Simulation summary

crystal	symmetry	system	functional	result
Nb2WTiO8	#65	(010) surface, thickness t = 10.3 Å	GGA-PBEsol	specific surface energy 1.05 J m-2
Hf3Nb3Si2	#148	-	r²SCAN	cell volume per atom 17.9 Å³ per atom